First-principles data

Compound	Space group	Method	Result
YScCSe	P-3m1	hybrid DFT (HSE06)	calculated minimum direct band gap 1.06 eV; calculated fundamental gap including spin–orbit effects 0.17 eV; calculated min. direct gap (incl. SOC) 1.05 eV
Ba3CeHf2O9	P-3m1	hybrid DFT (HSE06)	calculated minimum direct band gap 4.30 eV; calculated fundamental gap including spin–orbit effects 4.23 eV; calculated min. direct gap (incl. SOC) 4.23 eV
CuC4N2H4Cl2	C2/m	hybrid DFT (HSE06)	calculated minimum direct band gap 3.25 eV
Na2Hf(BO3)2	R-3	hybrid DFT (HSE06)	calculated minimum direct band gap 6.83 eV; calculated fundamental gap including spin–orbit effects 6.64 eV; calculated min. direct gap (incl. SOC) 6.83 eV
Cu2HfTeSeS	C2/m	DFT (r2SCAN)	calculated minimum direct band gap 0.75 eV; calculated fundamental gap including spin–orbit effects 0.47 eV
Tl2LaYS4	P2/m	hybrid DFT (HSE06)	calculated minimum direct band gap 2.49 eV; calculated fundamental gap including spin–orbit effects 2.09 eV; calculated min. direct gap (incl. SOC) 2.48 eV
CsLi2TeCl	I4mm	r2SCAN+rVV10	calculated minimum direct band gap 3.21 eV; calculated fundamental gap including spin–orbit effects 2.98 eV
BaLaON	R3m	DFT (r2SCAN)	calculated minimum direct band gap 1.24 eV